First-principles data

Compound	Symmetry	System	Functional	Substitution energy [eV]
Ru2PtAl3	Cmmm, No. 65	Cd-on-Al substitution (Cd(Al)) (14-fold site), 1 in 12	hybrid DFT (HSE06)	3.3
Na2TlInS4	P2/m, No. 10	As-on-S substitution (As(S)) (next to 2 In, 3 Na and 1 Tl), 1 in 16	PET-MAD-S 1.6 (machine-learned potential)	2.4